DFT results

a (010)-oriented BiGaO3 surface in Pmc21, No. 26 (t_film = 11.8 Å) was studied in DFT-PBEsol, where its γ_surf equals 1.04 J/m2.
Within DFT (r2SCAN), the neutral Cd vacancy (site 1 of 2) in Cd2Zn5S7 in R3m, No. 160 (42 atoms/cell) is found to have an average outward relaxation of the first-neighbor shell around the defect of -0.213 Å and a maximum host-atom displacement of 0.258 Å.